{"compound": "ScTiCoZn", "space_group": "P4mm, #99", "method": "r2SCAN", "density [g/cm³]": 5.739, "mean distance to the nearest neighbour [Å]": 2.658, "lattice constant a [Å]": 3.121, "lattice constant c [Å]": 6.452, "mean distance from the Ti site to its 13 nearest neighbours [Å]": 2.814}
{"compound": "Sr2Cu2Cr2TeS5", "space_group": "Pm", "system": "on the lattice of Ba2Cu2Cr2TeS5", "method": "WC", "largest spin moment on one atom [μB]": 3.247}
{"compound": "Au8In2Bi", "space_group": "P-1, #2", "method": "OFR2", "density of states within about 0.4 eV of the Fermi level [states/eV per atom]": 0.320}
{"compound": "TiRu7", "space_group": "Fm-3m", "method": "r2SCAN", "volume [Å³ per atom]": 14}
{"compound": "MnRu2Li", "space_group": "R-3m, #166", "system": "external pressure of 3 GPa", "method": "r2SCAN", "density of states within about 0.4 eV of the Fermi level [states/eV per atom]": 0.933, "largest spin moment on one atom [μB]": 2.283}
{"compound": "Ta4TiC5", "space_group": "R-3m, #166", "method": "HSE06", "calculated band gap [eV]": 0.0}
{"compound": "ScNi2TaO6", "space_group": "R3", "method": "r2SCAN", "bulk modulus [GPa]": 193}
{"compound": "CsRbAgBi", "space_group": "P2_1/m, #11", "method": "PET-MAD-S 1.6 (machine-learned potential)", "shear modulus (Hill average) [GPa]": 6.54, "Young's modulus (Hill average) [GPa]": 17.16, "Poisson's ratio (Hill average)": 0.312, "longitudinal speed of sound in a polycrystal [km/s]": 2.121, "transverse speed of sound in a polycrystal [km/s]": 1.109, "elastic Debye temperature [K]": 106.4}